Simulation summary

| Compound | Symmetry | Functional | Lowest zone-center optical phonon frequency (MLIP, imaginary shown as negative) [cm-1] | Highest zone-centre mode wavenumber from an ML force field neglecting LO/TO splitting [cm-1] | Lowest phonon frequency at cell-doubling wavevectors from a machine-learning potential (negative if imaginary) [cm-1] | Largest imaginary phonon frequency from a machine-learning potential (given as negative, 0 if none) [cm-1] | Upper limit of the phonon spectrum predicted by an ML potential [cm-1] | Average phonon frequency from a machine-learning interatomic potential [cm-1] |
|---|---|---|---|---|---|---|---|---|
| LaAlSi3O9 | P-6c2 | PET-MAD, harmonic (on a structure that the potential relaxed and DFT didn't) | 79 | 1102 | 35 | 0 | 1125 | 490 |